Simulation summary

* As5Ga8In2Sb5 (space group Cm): r2SCAN meta-GGA (remark: doubtful: it includes the strain energy of another functional's geometry) ΔHf -0.3 eV/atom
* CaIPSr (space group Pmm2): rSCAN harmonic mean of the directional hole effective masses 0.956 m_e
* FeNi2 (space group Cmmm), +1.5% biaxial strain in the (100) plane, other dimensions held: GGA-PBE D(E) averaged from about 0.2 eV below to about 0.2 eV above EF 0.857 states/eV per atom, spin polarization around the Fermi energy -62.84 %, largest local spin magnetic moment μ_spin 2.798 μB, strain energy Es 5.860 meV atom⁻¹, average in-plane stress (tensile positive) 5.718 GPa
* LiNaNb2O6 (space group R3), external pressure of 4 GPa: GGA-PBEsol average volume per atom 11 Å^3/atom
* Ga8N5P3 (space group P3m1): GGA-PBE average volume per atom 15 Å^3/atom
* ordered SrS0.25Se0.75 (space group R-3m): GGA-PBE lattice parameter along the a axis 4.412 angstrom, unit cell dimension c 43.26 angstrom, crystal density 4.232 g/cm^3, nearest-neighbor distance averaged over all atoms 3.112 angstrom, shortest Sr nearest-neighbour distance 3.069 angstrom, longest center-to-vertex distance in the Sr coordination polyhedron 3.138 angstrom
* MgHgZn2Te4 (space group P-4m2), -1.5% uniaxial strain along [100]: r2SCAN meta-GGA average electron effective mass 0.11 m_e
* Co3Pd2 (space group I4/mmm), spins alternating (100) planes: GGA-PBEsol crystal density 10.72 g/cm^3, nearest-neighbor distance averaged over all atoms 2.513 angstrom